According to r2SCAN, a (100) slab of Pd7SnGe2 (I4/mmm) (8.0 Å slab) has a surface energy of 1.3 J/m².